r²SCAN gives Na2BeSnS4 [I-42m] an average volume per atom of 20.1 Å3/atom. PBEsol gives YRu2RhB [P4/mmm] an average volume per atom of 14.3 Å3/atom. r2SCAN+rVV10 predicts that (NO2)AgF6 [No. 148] has an average volume per atom of 12.7 Å3/atom. HSE06+D3 predicts that KCdSb [Pnma] has an average volume per atom of 28.3 Å3/atom.